DFT results

crystal & space group & functional & computed VBM–CBM gap [eV] \\
\hline
BiAsO3 & Pna2_1 & DD-RSH-CAM with spin-orbit coupling & 4.34 \\